First-principles data

HSE06 hybrid DFT run on Ga3 N1 P1 Sb1 in P3m1, trigonal, (112̄0) face, thickness t = 5.6 Å (remark: doubtful: it includes the strain energy of another functional's geometry) finished: surface formation energy = 0.28 J m-2